| formula | space group | functional | remark | result |
|---|---|---|---|---|
| NbTbBa2O6 | I4/m, No. 87 | HSE06 hybrid DFT | 4f levels left out | calculated band gap 4.60 eV |
| Pd5AuBi4 | I4 | r2SCAN meta-GGA | - | interband ε2 (0.5 eV) 114; interband ε2 (0.75 eV) 66; interband ε2 (1 eV) 54; interband ε2 (1.25 eV) 50; interband ε2 (1.5 eV) 41; interband ε2 (2 eV) 26 |
| BiCo5Y12 | Immm, No. 71 | r2SCAN meta-GGA | - | electrons per atom (filled shells, Bi 6p) 3.9; band centre from the Fermi level (filled shells, Bi 6p) -3.00 eV |
| BiRhLa | Pnma, No. 62 | r2SCAN meta-GGA | - | electrons per atom (filled shells, La 5d) 2.1; band centre from the Fermi level (filled shells, La 5d) -2.22 eV; electrons per atom (filled shells, La 4f) 0.2; band centre from the Fermi level (filled shells, La 4f) -1.52 eV; electrons per atom (filled shells, Rh 4d) 8.5; band centre from the Fermi level (filled shells, Rh 4d) -1.98 eV |